DFT results

With DFT-r2SCAN, we obtain for Sr$_2$Au$_4$In$_2$Ga [I4/mmm] an ω$_p$ of 5.84 eV, a Fermi-surface rms average of v$_F$ of 9.42 ×10⁵ m/s, a ρ$_{0λ}$ product of 14.2 ×10⁻¹⁶ Ω m², a lowest Drude plasma frequency of 5.50 eV, an ω$_p$,max of 6.48 eV and a ρλ product along the best axis of 11.8 ×10⁻¹⁶ Ω m².
With DFT-r2SCAN, we obtain for Rh2MnSb [I4/mmm] an ω$_p$ of 5.45 eV, a Fermi-surface rms average of v$_F$ of 7.39 ×10⁵ m/s, a ρ$_{0λ}$ product of 12.8 ×10⁻¹⁶ Ω m², a lowest Drude plasma frequency of 4.09 eV, an ω$_p$,max of 7.47 eV and a ρλ product along the best axis of 6.67 ×10⁻¹⁶ Ω m².
With DFT-r2SCAN, we obtain for Tc2C [P63/mmc] an ω$_p$ of 6.09 eV, a Fermi-surface rms average of v$_F$ of 7.07 ×10⁵ m/s, a ρ$_{0λ}$ product of 9.69 ×10⁻¹⁶ Ω m², a lowest Drude plasma frequency of 4.94 eV, an ω$_p$,max of 7.91 eV and a ρλ product along the best axis of 5.99 ×10⁻¹⁶ Ω m².
With DFT-r2SCAN, we obtain for Cu$_5$Si [P-62m] an ω$_p$ of 7.14 eV, a Fermi-surface rms average of v$_F$ of 8.46 ×10⁵ m/s, a ρ$_{0λ}$ product of 8.44 ×10⁻¹⁶ Ω m², a lowest Drude plasma frequency of 6.65 eV, an ω$_p$,max of 8.03 eV and a ρλ product along the best axis of 7.41 ×10⁻¹⁶ Ω m².